Simulation summary

GGA-PBE predicts that MnS (P63/mmc) (at 6 GPa) has a lattice parameter along the a axis of 3.360 Å, a c of 5.772 Å, a mass density of 5.119 g/cm3, a mean nearest-neighbor separation of 2.418 Å, a minimum distance from Mn to its nearest neighbors of 2.418 Å and a longest Mn bond length in the first coordination shell of 2.418 Å. Experimentally, MnS (α, Fm-3m) at ambient pressure has a density of 3.99 g/cm³ (pycnometry).

PBE+D3(BJ) gives Hf₂SSeTe₂ (Cm) a lattice parameter along the a axis of 26.32 Å, a length of lattice vector b of 3.761 Å, a c of 6.524 Å, a mass density of 7.634 g/cm3, a mean nearest-neighbor separation of 2.670 Å and a ∠(a, c) of the conventional cell of 103.0 °.

AM05 gives hexagonal-diamond germanium a lowest zone-centre optic mode frequency (negative when imaginary) of 61.28 cm^-1.

MACE-MPA-0 (machine-learned potential) predicts that GdNaSSe (R3m) has a volume of 25.1 Å^3/atom.